First-principles data

Within HSE06, MnO5V2 (space group Cmcm) is found to have a theoretical smallest direct band-gap energy E_g,dir of 1.75 eV.